Calculated properties

Task: estimate the r²SCAN result for a Ga atom (bonded to 4 O; 3.85 Å from the defect) at interstitial H (charge -1; as a hydroxyl; nearest metals Zn at 2.2 Å, Ga at 2.5 Å, Zn at 2.5 Å, Zn at 2.7 Å and Ga at 3.0 Å) in a-Ga-Zn-O (cation ratio Ga:Zn = 1:1) (remark: not checked against measurements; a learned potential made the glass; metals trap two of the electrons; without the cell's charged background, about 0.2 eV higher per unit of positive charge; with the core hole its sign may differ).
Answer: initial-state Ga 1s binding energy relative to the average for gallium in the defect-free film -0.12 eV and initial-state contribution to the Ga 1s binding energy shift, referenced to the same atom with no defect present -0.20 eV

Q: What does harmonic transition-state theory on optB88-vdW//rev-vdW-DF2 give for the reaction SiH2Cl2* → SiHCl2* + H* on Ni-terminated δ-Ni2Si(100) (axes b < a < c) precovered with 5.7 CO per nm² (simulation cell of 1.05 nm² in the surface plane) (remark: the same calculation in rev-vdW-DF2 missed its lab check on clean surfaces' barriers; the layer rearranges into a higher form than its reference, and a lower one may exist)?
A: The log10 kb (s⁻¹ per site, unit coverages) at 300 °C is 12.1 and the log10 γ (reaction probability per gas-phase collision with the surface, no blocking by the layer, 300 °C) is 0.0.